We ran transition-state theory on rev-vdW-DF2//r2SCAN+rVV10 on the reaction [C4H9O3P]H* + MoCl5 → [C4H9O3P]MoCl4* + HCl at a full inhibitor layer of butylphosphonic acid (bound by BuPO3H2 + OH* → PC4H10O3* + H2O; 0.7 per nm²) on SiOCH model surface of methylated a-SiO2 (2.8 Si-CH3/nm², 1.4 OH/nm²) (1.45 nm² cell, gas at 10 Pa) (remark: not checked against measurements; a chelated product may be lower; one patch of a glass that a learned potential made; the slab may have a lower form; with estimated vibrations) and found that its log10 of the net rate per site in s⁻¹, ignoring competing reactions (250 °C) is 2.7, its log10 of the net rate per site in s⁻¹, ignoring competing reactions (400 °C) is 2.4 and its log10 of the net rate per site in s⁻¹, ignoring competing reactions (550 °C) is 2.0.